Simulation summary

MS-PBEl predicts that Au2CuSn4 [R-3m] (on the lattice of Au2AgSn4) has an average DOS within approximately ±0.2 eV of the Fermi level of 0.415 states/eV per atom. r2SCAN meta-GGA gives tetragonal Nb₄W₅ [I4/mmm, tetragonal] (uniaxially strained by +3.6% along [110]) an average DOS within approximately ±0.2 eV of the Fermi level of 0.563 states/eV per atom, an energy relative to the unstrained structure of 13.23 meV atom⁻¹ and a uniaxial stress (tension positive) of 7.470 GPa. BEEF-vdW gives MoPtAu [Cmmm] an average DOS within approximately ±0.2 eV of the Fermi level of 0.751 states/eV per atom. r2SCAN meta-GGA gives tetragonal TaAg₅Zn₄ [P4/mmm, tetragonal] an average DOS within approximately ±0.2 eV of the Fermi level of 0.353 states/eV per atom, an arithmetic mean of the Voigt and Reuss shear moduli of 35.37 GPa, an isotropic Young's modulus in the Voigt–Reuss–Hill (VRH) scheme of 96.35 GPa, an elastic stiffness coefficient c11 of 180.2 GPa, an elastic stiffness coefficient c12 of 80.59 GPa and an elastic stiffness coefficient c13 of 103.4 GPa. SCAN+rVV10 predicts that rhombohedral Ta₇Mo [R3̄m, rhombohedral] (+3.6% [11̄00] uniaxial strain, lateral dimensions fixed) has an average DOS within approximately ±0.2 eV of the Fermi level of 1.214 states/eV per atom. r2SCAN meta-GGA predicts that tetragonal Zr₅WZn₂ [I4/mmm, tetragonal] has an average DOS within approximately ±0.2 eV of the Fermi level of 1.056 states/eV per atom, an elastic stiffness coefficient c11 of 184.0 GPa, an elastic stiffness coefficient c12 of 77.67 GPa, an elastic stiffness coefficient c13 of 95.56 GPa, an elastic stiffness coefficient c33 of 115.6 GPa and an elastic stiffness coefficient c44 of 54.93 GPa. optB86b-vdW predicts that orthorhombic TaNb₆Au [Amm2, orthorhombic] has an average DOS within approximately ±0.2 eV of the Fermi level of 0.844 states/eV per atom. r2SCAN meta-GGA predicts that Sc4SSe5 [C2/m] has an average DOS within approximately ±0.2 eV of the Fermi level of 0.057 states/eV per atom.